formula & symmetry & case & method & remark & result \\
\hline
W8Mo & I4/mmm & N(i)^{0}, 27 atoms per supercell & HSEsol & - & density of states within about 0.4 eV of the Fermi level 0.411 states/eV per atom \\
BaIr8P4 & I4/m & - & HSEsol & - & density of states within about 0.4 eV of the Fermi level 0.293 states/eV per atom \\
La4O & R-3m & Ba(La) (12-fold site), 1 of 28 replaced & DFT-HSE06 & - & density of states within about 0.4 eV of the Fermi level 0.911 states/eV per atom \\
φ-AgIn2 & I4/mcm & Ni(In), 1 of 16 replaced & DFT (LDA) & - & density of states within about 0.4 eV of the Fermi level 0.407 states/eV per atom \\
VPt4Ni3 & I4/mmm & H(i)^{0}, 32 atoms per supercell & DFT-r2SCAN & doubtful & density of states within about 0.4 eV of the Fermi level 0.983 states/eV per atom; spin polarisation near the Fermi level -45.55 %; net spin moment of the cell 10.42 μB; largest spin moment on one atom 0.945 μB \\
monoclinic V6C5 & C2/m & Va(V)^{0} (site 2 of 2), 33 atoms per supercell & DFT-PBEsol & - & density of states within about 0.4 eV of the Fermi level 0.426 states/eV per atom \\
Y3Cu2Al & P4/mmm & neutral Y vacancy (14-fold site), 24-atom cell & MN15-L & - & density of states within about 0.4 eV of the Fermi level 0.715 states/eV per atom \\
La9AlSn2 & P4/mmm & - & BLYP & - & density of states within about 0.4 eV of the Fermi level 1.231 states/eV per atom \\